Computed values

HSE06 gives Ag substituting for Zr in monoclinic ZrO2 [#14] (charge 0, spin 1/2, about C1 symmetry, nucleus: Zr with 7 O at 2.05 to 2.29 Å, 2.12 Å from the atom with the most spin) (remark: a lower, rearranged state exists) a quadrupole interaction constant eQV_zz/h for zirconium-91 of -17.3 MHz, an asymmetry parameter of the electric-field-gradient (EFG) tensor of 0.70, an atomic spin population (Voronoi partitioning) of -0.008 electrons, a s-projected spin magnetization within the atom's PAW sphere of -0.002 electrons, a p-projected spin magnetization within the atom's PAW sphere of -0.001 electrons and a d-orbital spin population in the atom's PAW sphere of -0.008 electrons.
DD-PBE0 on HSE06 geometries predicts that Pt substituting for Hf in HfZrO4 [#7] (polar orthorhombic phase, Hf and Zr in alternate (001) planes, charge -1, spin 1/2, about C1 symmetry, nucleus: Zr with 7 O at 2.03 to 2.28 Å, 3.22 Å from the atom with the most spin) (remark: not checked against measurements) has a quadrupole interaction constant eQV_zz/h for zirconium-91 of -32.7 MHz.
HSE06 predicts that the F–Al complex (F_O–Al_Si) in zircon-type ZrSiO4 (charge -1, spin 1/2, about Cs symmetry, nucleus: Zr with 7 O at 2.16 to 2.34 Å and 1 F at 2.25 Å, with the most spin) (remark: not checked against measurements) has a quadrupole interaction constant eQV_zz/h for zirconium-91 of -53.6 MHz and an asymmetry parameter of the electric-field-gradient (EFG) tensor of 0.52.
PBEsol on HSE06 geometries predicts that Zr on Al's site next to Zr on Al's site in wurtzite AlN [P63mc] (charge +1, spin 1/2, about Cs symmetry, nucleus: Zr with 4 N at 2.04 to 2.09 Å, part of the defect and with the most spin, mean of 2 alike) (remark: not checked against measurements) has a quadrupole interaction constant eQV_zz/h for zirconium-91 of 31.9 MHz.